Computed values

Si(111), with one H on each top Si atom, then modified (added HCl: 5.2 per nm²), recoil ejection of SiCl3 from the surface, kick along the outward normal to the group SiCl3 as a whole, which has 1 Si-Si bond to the surface and whose Si lies 1.72 Å below the highest atom, 1.15 nm² cell at 0 K, one trajectory after a recoil of 6.102 eV by r²SCAN molecular dynamics → rise of the SiCl3 (at 185.59 fs) 3.51 Å